When CdI2-type MgI2 (P-3m1) is calculated with PET-OMat-S+D3(BJ) (machine-learned potential), the C44 is 5.93 GPa and the Poisson's ratio from the Hill-averaged bulk and shear moduli is 0.238.
We ran MACE-MPA-0 (machine-learned potential) on Ba2GeMoO6 (P4/mmm) and found that its C44 is 82.46 GPa.